Calculated properties

The (11-20) surface of Li3CuCl4 (R3m) (3.8 Å film) was studied in GGA-PBEsol, where its VBM depth below vacuum equals 6.06 eV.
Within LDA, the (100) surface of RbICl (P-1) (9.1 Å film) is found to have a VBM depth below vacuum of 5.53 eV.
Within LDA, the (100) surface of GaP (P42/mnm) (13.3 Å film) is found to have a VBM depth below vacuum of 5.58 eV. Experiment gives GaP (F-43m) an ionisation energy of 5.65 eV ((100) face, cleaned and annealed surface, UV photoemission).
A two-dimensional (2D) nanosheet of Sb2Te3 was studied in LDA, where its VBM depth below vacuum equals 5.16 eV.
A two-dimensional (2D) nanosheet of InGaSeTe (P3m1, #156) (3 layers thick) was studied in LDA (remark: doubtful), where its VBM depth below vacuum equals 5.57 eV.
Within HSEsol, Sn3GeO8(0 1 0) (Immm, #71) (9.9 Å slab) is found to have a VBM depth below vacuum of 8.36 eV.
AcHO2(1 0 0) (P21/m, #11) (4.3 Å slab) was studied in LDA, where its VBM depth below vacuum equals 4.85 eV.
Within GGA-PBEsol, a two-dimensional (2D) nanosheet of SbBO3 is found to have a VBM depth below vacuum of 5.85 eV.
Hg3STe2(0 1 0) (Imm2, #44) (6.7 Å slab) was studied in GGA-PBEsol, where its VBM depth below vacuum equals 5.03 eV.
CoAs2O6(11-20) (P-31m, #162) (4.8 Å slab) was studied in GGA-PBEsol (remark: not the ground state), where its VBM depth below vacuum equals 6.21 eV.
A two-dimensional (2D) nanosheet of AsSeCl (P3m1, #156) (layer number N = 1) was studied in rSCAN (remark: doubtful), where its VBM depth below vacuum equals 5.87 eV.
Within WC, KAt(0 0 1) (Fm-3m, #225) (14.4 Å slab) is found to have a VBM depth below vacuum of 5.49 eV.
HgZn4S2Te3(0 1 0) (Cm, #8) (6.2 Å slab) was studied in HISS+SOC, where its VBM depth below vacuum equals 6.07 eV.
Within optB86b-vdW, Ga2Al3As3Sb2(1 0 0) (Imm2, #44) (8.3 Å slab) is found to have a VBM depth below vacuum of 4.91 eV.
Within r²SCAN, the (110) surface of Ba2SrCl6 (Immm) (8.2 Å film) is found to have a VBM depth below vacuum of 7.42 eV.
A two-dimensional (2D) nanosheet of W2SnS4Se2 was studied in LDA (remark: doubtful), where its VBM depth below vacuum equals 5.78 eV.
Within HSE, a (010) thin film of MgCdS2 (≈13-Å-thick layer) is found to have a VBM depth below vacuum of 5.83 eV.
Within EV93, In5As2Sb3(0 1 0) (Cm, #8) (9.0 Å slab) is found to have a VBM depth below vacuum of 4.43 eV.
Within HSEsol, the (10-10) surface of CdCo2F6 (P-31m) (17.9 Å film) (remark: doubtful: the cells may be in different spin or electronic states, so their differences needn't come from the stated change) is found to have a VBM depth below vacuum of 6.70 eV.
Within BLYP+D3, the (10-10) surface of NaLi2LaP2 (P-3m1) (11.1 Å film) is found to have a VBM depth below vacuum of 3.34 eV.
AgCuIn2Te4(1 0 0) (I-42m, #121) (15.8 Å slab) was studied in HSE, where its VBM depth below vacuum equals 5.67 eV.
Within LDA, a two-dimensional (2D) nanosheet of ScSbSe2Te (Cm, #8) (2 layers thick) (remark: doubtful) is found to have a VBM depth below vacuum of 4.95 eV.
Within HSE, a (10-10) thin film of Be3N2 (about 7 Å thick, with manganese in place of the outermost beryllium) (remark: doubtful: the result may owe much to the strain of another method's geometry) is found to have a VBM depth below vacuum of 3.41 eV.
Within LDA, Sr3SSe2(11-20) (P-3m1, #164) (8.7 Å slab) is found to have a VBM depth below vacuum of 4.01 eV.
A sheet of SnPt2S2Se4 (C2/m) (1 layer) was studied in r²SCAN, where its VBM depth below vacuum equals 6.19 eV.
Neutral S on the Sn site in a sheet of HfSnSSe3 (calculated in a cell of 24 atoms) was studied in MS1 (remark: doubtful), where its VBM depth below vacuum equals 6.14 eV.
Within r²SCAN, NaMg2AlSe4(1 0 0) (I-42m, #121) (12.6 Å slab) is found to have a VBM depth below vacuum of 5.89 eV.
LiGaPb2O6(10-10) (P-31m, #162) (4.7 Å slab) was studied in r²SCAN, where its VBM depth below vacuum equals 6.14 eV.
The (100) surface of SrCaHgP2 (Cmc21) (8.5 Å film) was studied in r²SCAN+D4, where its VBM depth below vacuum equals 4.02 eV.
orthorhombic AgInSe2(1 0 0) (14.6 Å slab) was studied in GGA-PBEsol, where its VBM depth below vacuum equals 5.57 eV.
The (001) surface of LaSeO3F (P21/m) (6.7 Å film) was studied in r²SCAN, where its VBM depth below vacuum equals 6.09 eV.
LuO2(0 1 0) (C2/m, #12) (3.6 Å slab) was studied in HSE, where its VBM depth below vacuum equals 5.80 eV.